Computed values

PBEsol gives ZrNb3O8 (I-42m, #121) (+1.5% biaxial strain in the (110) plane) (remark: doubtful: the cells may differ in a second way, such as a distortion that only some of them made, so their differences needn't come from the stated change) an average DOS within approximately ±0.4 eV of the Fermi level of 0.647 states/eV per atom, a strain energy per atom of -3.726 meV per atom and a mean biaxial stress (tension positive) of -2.052 GPa.

vdW-DF2 gives geversite (PtSb2) an average DOS within approximately ±0.4 eV of the Fermi level of 0.337 states/eV per atom.

optB88-vdW predicts that Pt5Te4 (P21/c, #14) has an average DOS within approximately ±0.4 eV of the Fermi level of 0.370 states/eV per atom.

PBEsol predicts that VNbTi2O8 (Cmm2, #35) (at 6 GPa) has an average DOS within approximately ±0.4 eV of the Fermi level of 0.390 states/eV per atom, a spin polarisation in the vicinity of the Fermi level of 72.26 % and a highest spin magnetic moment among all atomic sites of 1.113 μB.

LDA gives Mo2ZrN3 (P6322, #182) an average DOS within approximately ±0.4 eV of the Fermi level of 0.402 states/eV per atom, a VRH shear modulus G of 173.2 GPa, an aggregate Young's modulus Y (VRH) of 444.9 GPa, an elastic modulus C11 of 488.3 GPa, an elastic modulus C12 of 275.3 GPa and an elastic modulus C13 of 202.1 GPa.

rSCAN gives Pb3PSb (P2, #3) (Pmm2 order) an average DOS within approximately ±0.4 eV of the Fermi level of 0.322 states/eV per atom.

r2SCAN predicts that AlGaNi8Y2 (Cmmm, #65) has an average DOS within approximately ±0.4 eV of the Fermi level of 0.616 states/eV per atom.

optB88-vdW predicts that Nb4S3Se3Te2 (P3m1, #156) (remark: doubtful) has an average DOS within approximately ±0.4 eV of the Fermi level of 0.770 states/eV per atom.